DFT results

crystal, symmetry, case, functional, remark, result
bare Ru(0001), -, "reaction Hf(NMe2)4 → C8H23HfN4* + H* (by C-H scission; Hf(NMe2)4 = tetrakis(dimethylamido)hafnium) at a full inhibitor layer of benzaldehyde (bound by benzaldehyde → C7H5O* + ½ H2; 2.5 per nm²), less one molecule per cell,, 1.57 nm² cell, gas at 10 Pa", transition-state theory on r2SCAN+rVV10, not checked against measurements; assumes that the H is carried off; with estimated vibrations, "log10 of the site-normalized net reaction rate in s⁻¹ at 150 °C, with competing channels neglected -0.6; log10 of the site-normalized net reaction rate in s⁻¹ at 250 °C, with competing channels neglected -1.8; log10 of the site-normalized net reaction rate in s⁻¹ at 350 °C, with competing channels neglected -2.5"
Si-H oxidation step for SiGe in aqueous PAA (peracetic acid) modeled with the SiH(GeH3)2-H cluster, -, "concerted oxidation with 3 additional explicit waters, etchant concentration 1 mol L⁻¹", LC-ωPBE-D3(BJ)/SMD//B3LYP-D4, "this method missed its lab check; the change with temperature is unreliable; B3LYP-D4 and ωB97M-V disagree, so the saddle may be misplaced", log10 of the per-bond transition state theory rate in s⁻¹ at 80 °C in 1 M etchant -12.8
"In-Ga-Zn oxide (amorphous, 4:2:3 metal atomic ratio)", -, "13 O atoms (those within 4 Å of the defect) at an O vacancy holding one H (charge -1; as H on metal; the missing O was bonded to 3 In; nearest metals In at 1.7 Å, In at 2.1 Å, In at 2.3 Å, Ga at 3.0 Å and Zn at 3.1 Å)", DFT (r2SCAN), "not checked against measurements; a learned potential made the glass; it may ionize in a larger cell; metals trap two of the electrons, and in HSE06 such forms are almost never as stable as charge +1; without the cell's charged background, about 0.2 eV higher per unit of positive charge", average initial-state O 1s BE shift vs. the same atoms in the defect-free cell 0.01 eV
orthorhombic (Pca2_1) ZrO2(001) ferroelectric capacitor with Ti-terminated TiN(111) electrodes at zero bias, -, "t_FE = 8 cation layers, B1-TiN strained to the FE lattice, abrupt monodomain model, P vs. cubic fluorite", PBEsol on r2SCAN+rVV10 geometries, "the same calculation in r2SCAN+rVV10 missed its lab check; a band edge is near the Fermi level in r2SCAN+rVV10, so carriers may spill into the film; includes any change in the interface's bonding", Δφ_Bn on switching P from pointing toward the electrode to pointing away from it 0.48 eV
180° DW on (010) in o-HfO2 (Pca21), -, "with the tetragonal pattern reversed and the polar layers shifted by half a cell, strained across the polar axis by 0% along a and +1.5% along b", r2SCAN+rVV10, not checked against measurements; the cell's two walls differ, "E_DW 357.6 mJ/m²; coherent domain-wall motion barrier per step, with O kept in its cation tetrahedron 261.5 mJ/m²; threshold electric field for barrierless motion of the entire domain wall at 0 K (O stays in its cation tetrahedron) 14 MV/cm"
BCl3 on an isolated monolayer of WS2, -, "adsorbed as the whole molecule, 0.72 per square nanometre", HSE06-D3//r2SCAN+rVV10, not checked against measurements, binding energy to the surface (negative if bound) -0.56 eV
non-crystalline SiO2 with 4.1 surface OH groups per square nanometer, -, "reaction [C2H2O2]H* + RuO4 → [C2H2O2]ORuO2(OH)* at a full inhibitor layer of acetic acid (bound by AcOH + OH* → C2H3O2* + H2O; 3.4 per nm²), lateral cell area 1.45 nm², under 10 Pa of gas", transition-state theory on optB88-vdW//r2SCAN+rVV10, not checked against measurements; one patch of a glass that a learned potential made; the slab has a lower form; with estimated vibrations, "log10 of the site-normalized net reaction rate in s⁻¹ at 150 °C, with competing channels neglected -9.4; log10 of the site-normalized net reaction rate in s⁻¹ at 250 °C, with competing channels neglected -7.6; log10 of the site-normalized net reaction rate in s⁻¹ at 350 °C, with competing channels neglected -6.5"
gas-phase protolysis Rh(Me-amd)(CO)2 + HI → RhI(CO)2 + HMe-amd, -, "HMe-amd: N,N'-dimethylacetamidine, Me-amd: N,N'-dimethylacetamidinate", collision-limit rate theory on PBE0-D3(BJ)//ωB97X-D3(BJ), "the same calculation in ωB97M-V missed its lab check on rates; no saddle was found, and the real rate may be far lower; the pair may be trapped as a complex", upper bound on log10(k_∞/cm³ molecule⁻¹ s⁻¹) at 100 °C -9.7; upper bound on log10(k_∞/cm³ molecule⁻¹ s⁻¹) at 200 °C -9.6; upper bound on log10(k_∞/cm³ molecule⁻¹ s⁻¹) at 300 °C -9.5; upper bound on log10(k_∞/cm³ molecule⁻¹ s⁻¹) at 400 °C -9.5
gas-phase reaction InH2I → InH + HI, -, -, ωB97M-V//PBE0-D3(BJ), not checked against measurements, enthalpy change of the reaction at 298 K 152.0 kJ/mol; G(products) − G(reactants) at 298 K and 1 bar 117 kJ/mol; G(products) − G(reactants) at 500 K and 1 bar 93 kJ/mol; G(products) − G(reactants) at 700 K and 1 bar 69 kJ/mol
"In-Ga-Zn oxide (amorphous, 2:2:1 metal atomic ratio)", -, "Ga atom (bonded to 4 O; 2.61 Å from the defect) at interstitial H (charge +1; as a hydroxyl; nearest metals In at 2.3 Å, Ga at 2.6 Å, In at 2.6 Å, In at 2.7 Å and Ga at 2.9 Å)", HSE06 on r2SCAN geometries, such values missed their lab check; a learned potential made the glass, quadrupole interaction constant C_Q of the ⁷¹Ga nucleus 12.3 MHz
zinc-blende Si0.5Ge0.5, -, "C-vacancy pair (CSi–VSi), ordered-alloy cell, N↑ − N↓ equivalent to 1 μB with defect charge -1 and 0 μB with defect charge -2", HISS, the spin is unsure; the same atoms are lower as another defect; this method missed its lab check, (1-/2-) level relative to the valence band maximum 1.06 eV; (1-/2-) level's depth below the conduction band minimum 0.29 eV
"aqueous conversion of [Cu(C5H7O2)(H2O)4]⁺ (octahedral, doublet, ligand bound by 2 carbonyl O) to [Cu(C5H7O2)(H2O)2]⁺ (square planar, doublet, ligand bound by 2 carbonyl O)", -, "balanced by liquid water; ligand, in any protonation state: acetylacetonate", LC-ωPBE-D3(BJ)/SMD//B3LYP-D4 with no outer waters, not checked against measurements, standard ΔG at 25 °C -4.5 kJ/mol
180° DW on (010) in o-Hf0.5Zr0.5O2 (Pca21), -, "with the tetragonal pattern kept and the polar layers shifted by half a cell, cations ordered in planes that alternate along c, at +2% biaxial strain across the polar axis", LDA on r2SCAN+rVV10 geometries, not checked against measurements, "E_DW 313.9 mJ/m²; coherent domain-wall motion barrier per step, with O kept in its cation tetrahedron 43.5 mJ/m²"
2H-MoS2, P63/mmc, "interstitial H, 2H polytype, at the measured lattice, charge -1, Cs symmetry, local vibrational mode: the 2nd highest of 3, a bend or wag of H across its bond to S", DFT (r2SCAN), -, harmonic vibrational frequency 774 cm⁻¹; harmonic wavenumber with deuterium substituted for the hydrogen atom of the defect 555 cm⁻¹; harmonic LVM frequency with S-34 replacing one S-32 atom located 1.43 Å from the defect's H atom 773 cm⁻¹
F on O's site in amorphous In-Ga-Zn oxide (In:Ga:Zn = 1:3:2), -, "at an O site originally bonded to Ga at 1.84 Å, Zn at 1.89 Å, In at 2.16 Å", HISS, "a learned potential made the glass; not checked against measurements; one site in one model; may include the glass's own relaxation; the ion has left its site, so it's more like an interstitial near a neutral vacancy", (1+/1-) level's depth below the conduction band minimum -0.13 eV
orthorhombic ZrAl, "Cmcm, orthorhombic", off-center substitutional Cl at the Al site, DFT (r2SCAN), not checked against measurements, "formation energy relative to the most stable Cl site in the extreme Zr-rich limit, where a native defect has zero formation energy 0.00 eV; formation energy relative to the most stable Cl site in the extreme Al-rich limit, where a native defect has zero formation energy 0.00 eV; defect formation energy relative to the lowest-energy Cl site, with chemical potentials halfway between their extremes 0.00 eV"
Pd5InAs, P4/mmm, r2SCAN structure, LAK + Boltzmann transport with a constant mean free path, the same calculation in r2SCAN missed its lab check; a component's sign depends on the scattering that is assumed, ordinary Hall effect (OHE) coefficient in a weak a-axis magnetic field at 295 K (negative for electrons) -0.750 ×10⁻¹⁰ m³/C; ordinary part of the weak-field Hall coefficient at 295 K for H//c (R_H < 0 if electron-like) 5.40 ×10⁻¹⁰ m³/C; direction-averaged initial slope dρ_H/dB of the ordinary Hall resistivity at 295 K (negative if electron-like) 1.30 ×10⁻¹⁰ m³/C
Si3≡Si• dangling bond near the HfO2/Si(001) interface, -, "0.7 Å into the Si from interface 2, the lower (001) face of Si against HfO2, total charge 0, reaction: Si• + H2O → Si-OH + H", DFT (r2SCAN), "one path at one site in one model; the released atom ends up bonded, not free; an end point may not be fully relaxed; not checked against measurements", formation energy of the initial state from the neutral dangling bond and gas-phase H2O -0.81 eV
gaseous BMe(PH3), -, name: methyl(phosphine)boron, ωB97M-V//ωB97X-D3(BJ), a ground state's spin is unsure, B 2p AO contribution to the ionized MO (vertical ionization) 57 %; H 1s AO contribution to the ionized MO (vertical ionization) 24 %; P 3p AO contribution to the ionized MO (vertical ionization) 7 %; weight of the vertical-ionisation hole orbital outside the span of the occupied free-atom shells 11 %; r_rms of the orbital vacated on vertical ionisation 1.7 angstrom
NiAl, Pm-3m, "free-standing 0.61 nm thick (110) film, 3 atomic layers", DFT (r2SCAN), not checked against measurements, excess energy with respect to bulk at 0 K 0.430 eV atom⁻¹; (E − E_bulk)/A at 0 K (A the nominal surface area) 1.79 J/m2
substrate-free film of 10 cation layers cut parallel to (11-20) from a wurtzite-type GaN crystal (P63mc), -, after adsorption of 1 HCl per 29 Å² on each of the two surfaces, r2SCAN+rVV10, not checked against measurements, polar displacement ratio u_mid/u_bulk (mid-film component along u_bulk) 100 %; mid-film cation–anion polar displacement (in-plane magnitude) 0.640 angstrom; magnitude of the out-of-plane cation–anion polar displacement at the film center 0.000 angstrom
tetragonal CuAl2, "I4/mcm, tetragonal", "freestanding (110) thin film (t = 0.57 nm), ordered nitrogen adsorption at 4.9 atoms/nm² on the upper face of a slab of 5 atomic planes, each side ending in Al initially 1.35 Å from the Al plane beneath", PBEsol on rescaled r2SCAN geometries, -, density of states at the Fermi energy per conductor atom 0.579 states/(eV atom)
clean Cu(111) surface, -, "reaction HfI4 → HfI3* + I* at a full inhibitor layer of butanethiol (bound by BuSH → C4H9S* + ½ H2; 6.1 per nm²), less one molecule per cell,, cell footprint 1.48 nm²", r2SCAN+rVV10, "includes a rearrangement of the surface; the inhibitors move aside, over an unknown barrier", interatomic distance between the reacting hafnium and iodine atoms at the transition state 3.66 angstrom; interatomic distance between the reacting iodine and copper atoms at the transition state 2.76 angstrom
bixbyite In2O3, "Ia-3, cubic", "Au substituting for In (AuIn), 1 × 10²⁰ cm⁻³ defects in the +2 charge state on S6 indium sites, excluding phonon scattering by free carriers", HSE06 (partly with r2SCAN force constants) + T-matrix and Boltzmann transport, the same calculation in r2SCAN missed its lab check on dopants that give free carriers; the defect's scattering is probably a little low, phonon heat conductivity at a temperature of 200 K 18.9 W/m-K; phonon heat conductivity at a temperature of 400 K 8.68 W/m-K; phonon heat conductivity at a temperature of 600 K 5.94 W/m-K
clean Mo(110) surface, -, "MoF6 adsorbed, cell footprint 1.12 nm²", transition-state theory on r2SCAN+rVV10, -, "Arrhenius desorption activation energy of the intact molecule at 250 °C 3.31 eV; log₁₀ of the Arrhenius prefactor for desorption of the intact molecule, in s⁻¹, at 250 °C 16.1; log10(k_des/s⁻¹) for molecular desorption at 150 °C -23.4; log10(k_des/s⁻¹) for molecular desorption at 250 °C -15.9; log10(k_des/s⁻¹) for molecular desorption at 350 °C -10.8; log10(k_des/s⁻¹) for molecular desorption at 450 °C -7.1"
2H-MoSe2, -, "Cl substituting for Se (ClSe), growth conditions chosen to minimise the dopant's formation energy, chemical potentials of -1.8 eV (Cl) and -1.13 eV (Se) referenced to the elements", r2SCAN+rVV10 with HSE06 band edges, not converged with the cell's size; not checked against measurements, "E_f(q = 0, E_F = E_VBM) 1.35 eV"
silylation channel of the gas-phase Al(CH3)2Cl + SiH2Cl2 reaction leading to Al(SiHCl2)(CH3)2 + HCl, -, -, ωB97X-D3(BJ), -, distance between the Al and Cl atoms of the reacting bond in the first reactant 2.11 angstrom; first-reactant Mayer bond order for the Al–Cl bond that undergoes reaction 1.14; Al Hirshfeld charge (first reactant) 0.58 e; reacting H-Si bond distance in reactant 2 1.47 angstrom; Mayer bond order in reactant 2 of the H–Si bond involved in the reaction 0.94
InGaZnO4 in a low-density amorphous state at 4.75 g/cm³, -, "Ga atom (bonded to 4 O; 3.59 Å from the defect) at an O vacancy holding two H (charge 0; as two H on metals; the missing O was bonded to 2 In, 1 Ga and 1 Zn; nearest metals In at 2.0 Å, Ga at 2.3 Å, In at 2.5 Å, Zn at 2.5 Å and Zn at 3.4 Å)", DFT (r2SCAN), not checked against measurements; a learned potential made the glass; with the core hole its sign may differ, initial-state gallium 1s core-electron binding energy minus its mean value in the film without defects 0.20 eV; initial-state Ga 1s core-level shift (CLS) from the same atom's binding energy in the pristine structure 0.18 eV
"In-Ga-Zn oxide (amorphous, 2:1:2 metal atomic ratio)", -, "O atom (bonded to 1 In, 1 Ga and 1 Zn at 1.83 to 2.14 Å), defect-free, melt-quenched sample 2", LAK on r2SCAN geometries, such values missed their lab check; a learned potential made the glass, ¹⁷O quadrupole coupling constant (C_Q) -3.21 MHz
the transition state of the gas-phase ligand exchange Ru(EtCp)(dmpd) + Al(CH3)3 → Ru(EtCp)(CH3) + Al(dmpd)(CH3)2, -, "singlet path, step 1 of 2; dmpd: 2,4-dimethylpentadienyl", ωB97X-D3(BJ), -, Al–C distance (bond formed in the reaction) 2.33 angstrom; Mayer bond order (MBO) of the Al–C bond created during the reaction 0.48
HfO2/SiO2/strained-Si0.75Ge0.25(001) stack (Si in-plane lattice parameter), -, mean line of the regular Si atoms inside the amorphous SiO2 on the channel's lower face in a stack, PBEsol on HSE06 geometries, one small model of the interface; the alloy is an ordered stand-in; the frozen core made Si's shifts 12% too large in test molecules, SD of the initial-state Si 2p CLS over atomic sites 0.53 eV
reaction Mo((CH3)3CN)(N(CH3)2)* → Mo((CH3)3CN)* + N(CH3)2* on Si-terminated Mo5Si3(110), -, -, harmonic transition-state theory on RPBE//rev-vdW-DF2, "the barrier may be too low, as DFT didn't follow the whole path", "log10(k_rev/s⁻¹) at 300 °C, per site at unit coverages 5.6"